## 3C-SiC (F-43m), Au on Si's site, 3C polytype, charge +1, spin 1, about C1 symmetry, nucleus: C with 4 Si at 1.88 to 1.89 Å, 6.38 Å from the atom with the most spin
HSE results
remark: the ground state is unsure
A_iso(¹³C): 6.39 MHz
b(¹³C) (where A∥ = a + 2b): 1.74 MHz
site spin magnetisation (Voronoi-cell integration): 0.031 electrons
net s-electron spin within the atom's projector augmented-wave sphere: 0.002 electrons
l = 1 component of the spin population in the atom's PAW sphere: 0.018 electrons

## hydroxylated α-cristobalite SiO2(101) (single silanols, 4.9 OH/nm²), C atom (in C4H11HfO3; bonded to 3 H and C; one of 2 alike) of the adsorbed product of the step O-Hf(OEt)3* + H2O → O-Hf(OH)(OEt)2* + EtOH (earlier: Hf(OEt)4 monomer binds at O-H and loses OEt as EtOH), coverage 0.61 per nm²
r2SCAN ΔSCF on r2SCAN+rVV10 geometries results
remark: not checked against measurements; the product may have lower forms
core-level C 1s binding-energy shift (relative to C bonded to 3 H and C in gaseous Hf(OEt)4): -0.13 eV

## clean InAs(001) with the β2(2×4) reconstruction, neutral P atom on As's site, 2.96 nm² cell
RPBE//r2SCAN+rVV10 results
remark: r2SCAN+rVV10 missed its lab check
energy of segregation from the seventh to the first (top) atomic layer, negative when favourable: 0.22 eV
segregation energy from the seventh atomic layer to the third atomic layer (a fourfold site) (negative if favourable): -0.06 eV
segregation energy from the seventh atomic layer to the third atomic layer (a threefold site next to one anion) (negative if favourable): 0.19 eV
energy change on moving the atom from the seventh to the fifth atomic layer, negative if favourable: -0.06 eV

## one adsorbed tin atom at a step with a triangular microfacet (B type) on the (0001) surface of titanium
transition-state theory on PBEsol results
remark: the same calculation in r2SCAN+rVV10 missed its lab check on barriers; the adatom is metastable, as it's lower once it enters or rearranges the surface
jump rate per path parallel to the step at its foot, 25 °C: 4.5e+10 s⁻¹